Task: estimate the optB88-vdW result for TlNiScF6 (P312).
Answer: largest spin moment on one atom 1.679 μB

Q: What does r2SCAN-L give for rhombohedral NiCo2TiO6 (nickel cobalt titanium oxide) (R3)?
A: The largest spin moment on one atom is 1.477 μB.

Q: What does rev-vdW-DF2+U give for monoclinic Mn3FePb2F12 (manganese iron lead fluoride) (C2)?
A: The largest spin moment on one atom is 4.682 μB.

Task: estimate the r2SCAN+rVV10 result for MnPt2Se6 (C2/m) (spins alternating (110) planes).
Answer: largest spin moment on one atom 3.337 μB and energy relative to the ferromagnetic start 43.56 meV per Mn atom